Si2H6 adsorbed on the bare (110) facet of Ta, coverage 0.81 per nm², reacted: split into Si2H2 (on Ta) and 4 × H (on Ta), 4 Si-H bonds opened by rev-vdW-DF2 -> shortest bond from adsorbate Si to surface Ta 2.54 Å